DFT results

formula & symmetry & theory & result \\
\hline
MgTiOsIr & F-43m & DFT (r2SCAN) & density 12.91 g/cm³; energy above competing phases 153 meV/atom; cohesive energy 5.91 eV/atom; states at Fermi level 0.74 per eV per atom \\
trigonal Sc$_{4}$Ta$_{2}$B$_{6}$N$_{3}$ & #164 & DFT (r2SCAN) & density 7.08 g/cm³; energy above competing phases 63 meV/atom; cohesive energy 6.91 eV/atom; states at Fermi level 0.29 per eV per atom \\
SrFeSi4O10 & P4/ncc & r²SCAN+U & density 3.17 g/cm³; energy above competing phases 1 meV/atom \\
rhombohedral PbHfO$_{3}$ & #161 & DFT (r2SCAN) & density 10.14 g/cm³; energy above competing phases 17 meV/atom; cohesive energy 6.31 eV/atom \\
AcAs & Fm-3m & r²SCAN+rVV10 & density 7.59 g/cm³; energy above competing phases -429 meV/atom; cohesive energy 5.23 eV/atom \\
orthorhombic ThNi$_{3}$ & #63 & r²SCAN+rVV10 & density 11.09 g/cm³; cohesive energy 5.55 eV/atom; states at Fermi level 0.94 per eV per atom \\
HgAl2SiAs4 & I212121 & r²SCAN+rVV10 & density 5.22 g/cm³; energy above competing phases 46 meV/atom; cohesive energy 3.46 eV/atom \\
monoclinic Ni$_{2}$V$_{8}$O$_{15}$ & #15 & DFT (r2SCAN) & density 5.19 g/cm³; energy above competing phases 24 meV/atom; cohesive energy 6.00 eV/atom; states at Fermi level 0.35 per eV per atom \\